First-principles data

With vdW-DF-cx, we obtain for Br substituting for Se (next to 3 Ti) in TiSnSe4 (P-3m1) (1 in 16) a density of states within about 0.4 eV of the Fermi level of 0.295 states/eV per atom.
With r2SCAN+SOC, we obtain for tetragonal gallium(III) antimonide (GaSb) (P4/nmm) (remark: doubtful: it relaxed to a cell whose proportions differ from the given one's by over 8%) a density of states within about 0.4 eV of the Fermi level of 0.292 states/eV per atom.
Calculations on trigonal TaZrCN (P3m1) with DFT-PBE yield a density of states within about 0.4 eV of the Fermi level of 0.609 states/eV per atom.
With DFT-r2SCAN, we obtain for the point defect N_C (site 5 of 6) in trigonal TaTi2Si3C6 (P3m1) (with 16.7% nitrogen) (remark: doubtful) a density of states within about 0.4 eV of the Fermi level of 0.170 states/eV per atom.
With DFT (LDA), we obtain for WMoIrCu5 (Amm2) a density of states within about 0.4 eV of the Fermi level of 0.708 states/eV per atom.
Calculations on P substituting for Se (next to 3 Cu and 1 Zn) in CuZnSe2 (R3m) (25% P) with PW91 yield a density of states within about 0.4 eV of the Fermi level of 0.531 states/eV per atom.
Calculations on monoclinic HfSnZrTiS8 (P2/m) with DFT-PBE yield a density of states within about 0.4 eV of the Fermi level of 0.123 states/eV per atom.
With DFT-PBEsol, we obtain for monoclinic HfMn3Fe3Ge6 (P2) a density of states within about 0.4 eV of the Fermi level of 0.688 states/eV per atom, a spin polarisation near the Fermi level of -25.83 % and a largest spin moment on one atom of 1.826 μB.